Calculated properties

compound, space group, case, method, result
Al4As3P, No. 25, "+3% biaxial strain in the (001) plane, other dimensions held", DFT (PBEsol), lowest optical phonon at the zone centre (negative if imaginary) 89.73 cm⁻¹
MgAl, R-3m, on the lattice of InAl, DFT (PBE), mean distance to the nearest neighbour 3.104 Å; mean distance from the Mg site to its 12 nearest neighbours 3.149 Å